Formula, Case, Functional, Remark, Result
isolated slab with 6 metal-atom layers built from bulk P42/nmc HfO2 in the (110) orientation, "indexed on a 3.6 × 3.6 × 5.2 Å cell, at +3% biaxial strain, bare, held to its symmetry", one-shot HSE06 on r2SCAN+rVV10 orbitals and geometries, this method missed its lab check; keeps its phase only while its symmetry is held; the k-mesh can miss a band edge, average bulk-referenced IP of the two surfaces 8.68 eV
M-phase (P21/c) Hf0.5Zr0.5O2 (001) film with 6 layers of metal ions and vacuum on both sides, "Hf and Zr in alternate planes, with 1 HCl taken up on each face per 27 Å² cell", HSE06 on r2SCAN+rVV10 geometries, not checked against measurements; sensitive to the arrangement of H; the k-mesh can miss a band edge, "ionization energy of the surface with the higher vacuum level 8.36 eV; surface ionization potential on the side where the vacuum level lies lower 7.66 eV; electron affinity of the surface with the higher vacuum level 3.38 eV; electron affinity (E_vac − EC), lower-E_vac surface 2.68 eV; theoretical energy gap (counting any surface states) 5.0 eV"
free-standing (001) slab of nonpolar orthorhombic (Pbcn) ZrO2 with 6 cation layers, "indexed on a 5.0 × 5.6 × 5.2 Å cell, with 1 H2O taken up on each face per 28 Å² cell", r2SCAN+rVV10, the same calculation in HSE06 missed its lab check; the Pbcn crystal isn't quite a minimum; it may have no barrier to the lower form; sensitive to the arrangement of H; only metastable; the k-mesh can miss a band edge, average bulk-referenced IP of the two surfaces 6.72 eV